First-principles data

HfIrAg2 in P4/mmm by rev-vdW-DF2 => electronic density of states near the Fermi level (within about 0.2 eV) 0.789 states/eV per atom, mean carrier speed at the Fermi energy 3.462 10⁵ m/s